Calculated properties

## Cs3RbCd2Pb2 (Pm)
HISS results
calculated max. energy gap near E_F: 0.613 eV
calculated gap between the highest occupied and lowest unoccupied levels: 0.613 eV

## pyrite-type GeN2
DFT (LDA) results
calculated max. energy gap near E_F: 2.468 eV
calculated gap between the highest occupied and lowest unoccupied levels: 2.468 eV